First-principles data

[MACE-MPA-0 (machine-learned potential)] Ta2CS (space group Amm2), biaxial ε_∥ = +1.6%, (001) plane: V/N = 14.5 Å³/atom
[r²SCAN] Ti4Mo2CN (space group P-3m1): V/N = 13.3 Å³/atom
[GGA-PBE] cubic zirconia: C44 = 74.12 GPa, ν_VRH = 0.290, isotropic aggregate V_P = 8.023 km/s, transverse sound velocity v_t of the polycrystalline aggregate = 4.361 km/s, Debye characteristic temperature from elastic data = 648.3 K; vs experiment: C44 60 GPa (cubic, single crystal, Y2O3-stabilised, 4-20 wt% Y2O3), Poisson's ratio 0.31 (cubic, 298 K); ZrO2 (phase not stated): longitudinal speed of sound 7020 m/s (ceramic, sample density 5.70 g/cm3), transverse speed of sound 3660 m/s, or 3.66 km/s (ceramic, sample density 5.70 g/cm3)
[GGA-PBE] ordered K0.5Li0.5CuTe (space group P-3m1): lowest optical-branch frequency at the BZ center (negative for an imaginary mode) = 27.59 cm⁻¹
[GGA-PBE] Zr2TaNb2N5 (space group Imm2): ΔE_f = -1.28 eV/atom
[GGA-PBEsol] In2GaN2Sb (space group P3m1): density of states within about 0.2 eV of the Fermi energy = 0.237 states/eV per atom
[GGA-PBEsol] Au5Sb (space group R32): cell length a = 5.185 Å, volumetric mass density = 16.89 g cm⁻³, d_min(Sb–first shell) = 2.923 Å, distance from antimony to the furthest atom in its first coordination sphere = 2.994 Å
[LDA+U] CoCl2 (space group P-3m1): net spin moment = 1.00 μB per atom
[PET-OMat-S (machine-learned potential)] CoNi2Al3 (space group P2/m): ΔE_f = -0.62 eV/atom
[DFT-LDA] InAl2N3 (space group Immm): V/N = 9.7 Å³/atom
[PBE0@PBE] ordered Ge0.25Si0.75O2 (space group C2/m), +3% (100) biaxial strain, out-of-plane dimension fixed: calculated band gap = 5.37 eV
[GGA-PBE] ZrTa5CN5 (space group P3m1): density of states within about 0.4 eV of the Fermi energy = 0.256 states/eV per atom
[GGA-PBE] TlSrWNbO6 (space group F-43m), cell parameters taken from KSrWNbO6: density of states within about 0.2 eV of the Fermi energy = 0.249 states/eV per atom
[r²SCAN] Al2Se3 (space group R3): cell length a = 6.702 Å, unit-cell parameter c = 19.28 Å, volumetric mass density = 3.864 g cm⁻³, mean NN distance = 2.348 Å, d_min(Se–first shell) = 2.283 Å, distance from selenium to the furthest atom in its first coordination sphere = 2.735 Å; vs experiment: Al2Se3 (α): density 3.91 g/cm³
[GGA-PBE] ScAl3O6 (space group Pm), cell parameters taken from GaAl3O6: electron band mass = 0.57 m₀
[r²SCAN+rVV10] ordered Zr0.25Ti0.75O2 (space group Cm), +1% [100] uniaxial strain: calculated band gap = 2.70 eV
[LDA (VWN)] ZrSn3S8 (space group R-3m): electron band mass = 0.47 m₀
[DFT-LDA] HgSiSb2 (space group R3m): density of states within about 0.2 eV of the Fermi energy = 0.259 states/eV per atom, Fermi-surface average of v_F = 9.189 10⁵ m/s
[GGA-PBE] NaYbSe2 (space group R-3m): electron band mass = 0.50 m₀
[GGA-PBE] A15 Mo3Pt (space group Pm-3n), +2% biaxial strain in the (111) plane: cell length a = 5.032 Å, volumetric mass density = 12.60 g cm⁻³, mean NN distance = 2.589 Å, d_min(Pt–first shell) = 2.805 Å, distance from platinum to the furthest atom in its first coordination sphere = 2.822 Å, strain perpendicular to the (111) plane = -2.694 %; vs experiment: unstrained Mo3Pt (Pm-3n): a = 4.987 Å
[r²SCAN] CdI2, sheet, +2% biaxial strain in its plane: E(ε) − E(0) = 4.105 meV/atom, average in-plane stress (tensile positive) = 0.692 N/m
[GGA-PBE] Bi3SbTe6, ultrathin sheet, uniaxially strained by +1.2% along a shortest lattice vector: E_vac − E_CBM = 4.53 eV
[PBE+D3(BJ)] Mg2CaHgO4 (space group R3m), at 20 GPa: cell length a = 3.060 Å, unit-cell parameter c = 30.86 Å, volumetric mass density = 7.032 g cm⁻³, mean NN distance = 2.143 Å, d_min(O–first shell) = 2.047 Å, distance from oxygen to the furthest atom in its first coordination sphere = 2.352 Å
[HSE06@PBE] ZnCdGa4O8 (space group F-43m), at 2.5 GPa: calculated E_g (direct) = 3.696 eV